| compound | symmetry | case | theory | electron band mass [m_e] |
|---|---|---|---|---|
| PbHgS₂ | R3m | - | r2SCAN+D3(BJ) | 0.24 |
| Al₃InN₄ | Pm3̄m | -3% uniaxial strain along [110] | LDA | 0.36 |
| InGe2SbS5 | - | sheet | PBE | 0.21 |
| Pb₃Zr₂SnO₉ | Pm | - | WC | 0.61 |